Within PBEsol, a (110)-oriented surface of Si2N2O in #36 (9.4 Å thick film) is found to have a ⟨dNN⟩ of 1.655 Å, a slab thickness d between the centres of the outermost atoms of 7.819 Å and a closest atom–atom distance of 1.607 Å.
A (100)-oriented surface of Ga2AlAs2Sb in #119 (4.2 Å thick film) was studied in PBE, where its ⟨dNN⟩ equals 2.473 Å, its slab thickness d between the centres of the outermost atoms equals 3.027 Å and its closest atom–atom distance equals 2.421 Å.
Within PBEsol, a (111)-oriented surface of L12 TiZn3 (4.5 Å thick film) is found to have a ⟨dNN⟩ of 2.566 Å, a slab thickness d between the centres of the outermost atoms of 2.629 Å and a closest atom–atom distance of 2.564 Å.
Within PBE, a (11-20)-oriented surface of HfTaO4 in #166 (7.1 Å thick film) is found to have a ⟨dNN⟩ of 2.014 Å, a slab thickness d between the centres of the outermost atoms of 5.639 Å and a closest atom–atom distance of 1.979 Å.
A (11-20)-oriented surface of ordered Cd0.5Zn0.5O in #156 (5.2 Å thick film) was studied in PBE, where its ⟨dNN⟩ equals 1.985 Å, its slab thickness d between the centres of the outermost atoms equals 3.673 Å and its closest atom–atom distance equals 1.885 Å.
A (100)-oriented surface of ordered PdGe0.5Si0.5 in #4 (14.8 Å thick film) was studied in PBEsol, where its ⟨dNN⟩ equals 2.468 Å, its slab thickness d between the centres of the outermost atoms equals 13.44 Å and its closest atom–atom distance equals 2.392 Å.
The (110) surface of HfTiNbN3 in I4mm (6.6 Å film) was studied in PBEsol, where its ⟨dNN⟩ equals 2.092 Å, its slab thickness d between the centres of the outermost atoms equals 4.643 Å and its closest atom–atom distance equals 1.983 Å.
An atomically thin sheet of Bi2Sb2SeTe5 in #10 (2 monolayers) was studied in PBE+D3(BJ), where its ⟨dNN⟩ equals 3.023 Å, its distance between the outermost atomic planes equals 17.52 Å and its mean interlayer distance equals 10.01 Å.
The (11-20) surface of BaAgBi in P63/mmc (7.4 Å film) was studied in r2SCAN, where its ⟨dNN⟩ equals 3.025 Å, its slab thickness d between the centres of the outermost atoms equals 5.353 Å and its closest atom–atom distance equals 2.769 Å.
Within LDA, a (010)-oriented surface of InGa2As3 in #44 (6.1 Å thick film) is found to have a ⟨dNN⟩ of 2.464 Å, a slab thickness d between the centres of the outermost atoms of 4.709 Å and a closest atom–atom distance of 2.434 Å.
Within PBEsol, a (11-20)-oriented surface of ordered Hf0.5Zr0.5N in #187 (4.7 Å thick film) is found to have a ⟨dNN⟩ of 2.102 Å, a slab thickness d between the centres of the outermost atoms of 3.034 Å and a closest atom–atom distance of 2.047 Å.
Within PBEsol, a (001)-oriented surface of IrRh2Al3 in #12 (19.0 Å thick film) is found to have a ⟨dNN⟩ of 2.537 Å, a slab thickness d between the centres of the outermost atoms of 17.07 Å and a closest atom–atom distance of 2.472 Å.
An atomically thin sheet of PbTl2GeTe2 in #160 (1-layer) was studied in PBE+D3(BJ), where its ⟨dNN⟩ equals 2.822 Å, its distance between the outermost atomic planes equals 9.327 Å and its lattice constant a equals 4.476 Å.
A (110)-oriented surface of Ru2ZnSi in #123 (6.2 Å thick film) was studied in PBEsol, where its ⟨dNN⟩ equals 2.484 Å, its slab thickness d between the centres of the outermost atoms equals 4.294 Å and its closest atom–atom distance equals 2.428 Å.
Within PBE, a (110)-oriented surface of zinc-blende AlN (7.8 Å thick film) is found to have a ⟨dNN⟩ of 1.853 Å, a slab thickness d between the centres of the outermost atoms of 6.210 Å and a closest atom–atom distance of 1.796 Å.
Within PBE, a (110)-oriented surface of InSb (14.1 Å thick film) is found to have a ⟨dNN⟩ of 2.860 Å, a slab thickness d between the centres of the outermost atoms of 12.32 Å and a closest atom–atom distance of 2.845 Å.
An atomically thin sheet of Ta2Sn4S10TeSe was studied in PBEsol, where its ⟨dNN⟩ equals 2.493 Å, its distance between the outermost atomic planes equals 3.319 Å, its lattice constant a equals 6.435 Å, its b-axis lattice constant equals 11.06 Å, its avg. distance from Se to its 3 NNs equals 2.690 Å and its avg. distance from Te to its 3 NNs equals 2.882 Å.
Within PBEsol, the (11-20) surface of ferroelectric LiTaO3 in R3c (10.3 Å film) is found to have a ⟨dNN⟩ of 1.891 Å, a slab thickness d between the centres of the outermost atoms of 9.662 Å and a closest atom–atom distance of 1.787 Å.
Within PBEsol, a (101)-oriented surface of NaInTe2 in #140 (10.8 Å thick film) is found to have a ⟨dNN⟩ of 2.891 Å, a slab thickness d between the centres of the outermost atoms of 9.093 Å and a closest atom–atom distance of 2.641 Å.
A (100)-oriented surface of ordered Zr0.5Ti0.5O2 in #12 (12.2 Å thick film) was studied in PBEsol, where its ⟨dNN⟩ equals 1.902 Å, its slab thickness d between the centres of the outermost atoms equals 10.44 Å and its closest atom–atom distance equals 1.725 Å.
Within PBEsol, a (111)-oriented surface of Fe in #225 (3.9 Å thick film) (remark: doubtful) is found to have a ⟨dNN⟩ of 2.273 Å, a slab thickness d between the centres of the outermost atoms of 1.799 Å and a closest atom–atom distance of 2.273 Å.
Within PBE+D3(BJ), an atomically thin sheet of ScNbS2Se2 in #12 (1-layer) is found to have a ⟨dNN⟩ of 2.522 Å, a distance between the outermost atomic planes of 3.288 Å, a lattice constant a of 3.513 Å and a b-axis lattice constant of 6.247 Å.
A (100) film of VO2 (about 11 Å thick, with Se for the outermost O) was studied in LDA, where its ⟨dNN⟩ equals 1.900 Å, its distance between the outermost atomic planes equals 12.48 Å and its minimum distance d_min from a substitution site to any atom in the rest of the slab equals 2.407 Å.
Within PBE, a (100)-oriented surface of LaNiBN in #129 (7.5 Å thick film) is found to have a ⟨dNN⟩ of 1.864 Å, a slab thickness d between the centres of the outermost atoms of 5.619 Å and a closest atom–atom distance of 1.386 Å.